First-principles data

InGaTe3 (P21/c, #14) was studied in HSEsol+SOC, where its computed Eg equals 1.1 eV.

A (100)-oriented surface of ZnAlNO (Pca21, #29) (8.2 Å thick) was studied in HSEsol, where its computed min. direct gap equals 3.141 eV.

MnFe5Pt2Ni8 (P1, #1) was studied in PBEsol, where its mean atomic volume equals 11 A^3/atom.

Within v2-sregTM, the (100) surface of BaGa (I4/mmm) (7.3 Å film) is found to have an electronic DOS in a window of about ±0.2 eV centered on the Fermi energy of 1.043 states/eV per atom.

CoNi2Si3 (P21/m, #11) was studied in r²SCAN, where its lattice constant a equals 5.553 Å, its lattice constant b equals 3.207 Å, its lattice parameter c equals 7.580 Å, its ρ equals 6.442 g cm⁻³, its mean nearest-neighbor separation equals 2.320 Å and its cell angle beta (conventional cell) equals 95.64 deg.

A (110)-oriented surface of Y8FeGa2 (C2/m, #12) (14.3 Å thick) was studied in r²SCAN, where its surface formation energy equals 1.0 J m⁻².

Within WC, a neutral C interstitial in CaScSe2 (P4/nmm) (32-atom cell, from the pure elements) (remark: doubtful: it includes the strain energy of another functional's geometry) is found to have a defect formation energy of 2.2 eV.

A substitutional Cu impurity at the Co site in Mn6FeCo (P4/mmm, #123) (on 1 of 4 sublattice sites) was studied in PBEsol (remark: doubtful), where its electronic DOS in a window of about ±0.4 eV centered on the Fermi energy equals 1.137 states/eV per atom, its spin polarization near the Fermi level equals 8.66 %, its net spin magnetic moment per cell equals 3.396 Bohr magnetons and its largest local spin magnetic moment μ_spin equals 1.693 Bohr magnetons.

A substitutional Al impurity at the Zn site in SrAgZnSi2 (I-4m2, #119) (on 1 of 5 sublattice sites) was studied in r²SCAN, where its energy of substitution equals 0.0 eV.

Within PBEsol, a 2D form of CuBiSeTe is found to have a VBM depth below vacuum of 5.0 eV.

A neutral vacant Si site in a sheet of AlPSiS (calculated in a cell of 48 atoms) was studied in PBEsol (remark: doubtful), where its CBM depth below vacuum equals 5.5 eV.

A (10-10)-oriented surface of CuPd6AuSn4 (P-3m1, #164) (7.8 Å thick) was studied in HSE06, where its electron work function equals 4.5 eV.